crystal  symmetry  system  experimental value  method  remark  result
B1 lead telluride  -  substitutional Sb impurity at the Te site (SbTe), 1 in 16  -  SevenNet-0 (machine-learned potential)  -  substitution energy E_sub 0.98 eV
Zn2MgO3  #186  neutral Zn-on-Mg antisite (ZnMg), 48-atom cell, from the pure elements  -  PET-OMat-S+D3(BJ) (machine-learned potential)  -  defect formation energy 2.52 eV
MnBe3  #221  (111) face, 11.2 Å film  -  r²SCAN  doubtful  work function 4.93 eV
ordered W0.75Mo0.25S2  #44  neutral W vacancy (VW) (site 1 of 2), 24-atom cell  -  LAK  doubtful: the moment doesn't fit the electron count, so bands are partly filled on this k-mesh  total spin magnetic moment of the cell 1.437 Bohr magnetons; max. atomic spin moment ms 0.419 Bohr magnetons
GeSi2C2Sn  #119  neutral Ge-on-Si antisite (GeSi), 30-atom cell, from the pure elements  -  PBEsol  -  defect formation energy 0.49 eV
ordered WGe0.75Si1.25  #38  neutral Si-on-W antisite (SiW) (next to 2 Ge and 8 Si), 24-atom cell  -  rev-vdW-DF2  -  DOS within ~0.4 eV of EF 0.291 states/eV per atom
germanium monoxide  -  free-standing 2D crystal  -  PBEsol  -  electron affinity 3.08 eV
CdPbTe2  #166  (11-20) face, 8.8 Å film  -  HSE06  -  calculated smallest valence-to-conduction band gap at the same k-point 1.582 eV
gallium niobate  #119  (100) face, 7.6 Å film  -  r²SCAN  -  E_surf 0.71 J/m2
Ru3Ir  Imm2  (100) surface, 8.1 Å film  -  PBEsol  -  mean nearest-neighbor separation 2.573 Å; extent of the slab's atomic coordinates along the surface normal 6.537 Å; shortest interatomic distance 2.562 Å
orthorhombic nickel germanide  -  (001) face, 5.7 Å film  -  r²SCAN  -  work function 4.50 eV
α-Sn  Fd-3m  -  bulk modulus = 42.5 GPa (semiconducting form)  r²SCAN  -  bulk elastic modulus 44 GPa
Sc4InN5  C2/m  (100) surface, 9.2 Å film  -  r²SCAN  -  work function 3.45 eV
PdCoAs  #62  (100) face, 13.0 Å film  -  PBE  -  mean nearest-neighbor separation 2.389 Å; extent of the slab's atomic coordinates along the surface normal 12.55 Å; shortest interatomic distance 2.265 Å
AlCo2Fe3  #123  (110) face, 3.9 Å film  -  EAM (force field)  -  E_surf 1.63 J/m2
K2O6BrCl  #160  -  -  SevenNet-0 (machine-learned potential)  -  bulk elastic modulus 13 GPa
PbSi4Ge5  I-4m2  (100) surface, 4.1 Å film  -  PBE  -  work function 4.24 eV
AlRu2Nb  #225  neutral Ru-on-Al antisite (RuAl), 32-atom cell  -  r²SCAN  -  DOS within ~0.4 eV of EF 0.292 states/eV per atom
nickel oxide  #166  substitutional Cu impurity at the Ni site (CuNi), 1 in 14  -  PBEsol+U  -  total spin magnetic moment of the cell 1 Bohr magnetons; max. atomic spin moment ms 1.630 Bohr magnetons
SnGe5  #44  -  -  PBE+D3(BJ)  -  DOS within ~0.2 eV of EF 0.030 states/eV per atom
TaAgNaSbO6  #146  -  -  SevenNet-0 (machine-learned potential)  -  average volume per atom 12.3 A^3/atom
Cd2SrPSb  #156  neutral Sr vacancy (VSr), 30-atom cell  -  PBEsol  -  average outward breathing displacement of the defect's nearest neighbours -0.051 Å; largest displacement magnitude among host-lattice atoms 0.185 Å
rhombohedral chromium tribromide  -  free-standing 2D crystal, 1 layer  -  LAK  -  electron affinity 4.72 eV
NiPtGeSi  #31  (100) face, 7.0 Å film  -  PBEsol  -  mean nearest-neighbor separation 2.329 Å; extent of the slab's atomic coordinates along the surface normal 5.572 Å; shortest interatomic distance 2.223 Å
monoclinic ZrO2  P21/c  (010) surface, 5.2 Å film  ZrO2 (monoclinic, P21/c): mean surface energy = 3.4 J/m² (surface enthalpy, anhydrous surface, averaged over facets, calorimetry on nanoparticles)  PBEsol  -  E_surf 2.42 J/m2
Pt6CoHf  #123  substitutional Au impurity at the Co site (AuCo), 1 in 4  -  PBEsol  -  lattice parameter a 3.934 Å; unit-cell parameter c 7.842 Å; average nearest-neighbor distance at the 12-coordinate dopant site 2.798 Å; change in cell volume per atom 1.157 %
rhodium  -  film with its surfaces parallel to the (311) planes, about 11 Å thick, with Co for the outermost Rh  -  RPBE  -  calculated energy gap 0.00 eV
GeBi2Te4  R-3m  sheet, 2 layers  -  r²SCAN+rVV10  -  E_vac − E_VBM 5.02 eV
InAlN2  P3m1  (11-20) surface, 9.8 Å film  -  PBE0@PBE  -  electron affinity 3.60 eV
CuPt-ordered GaP0.5As0.5  -  (11-20) face, 6.0 Å film  -  HSE06@PBE  -  E_vac − E_VBM 5.58 eV
chromium tantalate  #109  -  -  BLYP  -  max. atomic spin moment ms 2.744 Bohr magnetons
TiTaNbC3  P3m1  V substituting for Ta, 1 in 4  -  LDA  -  DOS within ~0.4 eV of EF 0.349 states/eV per atom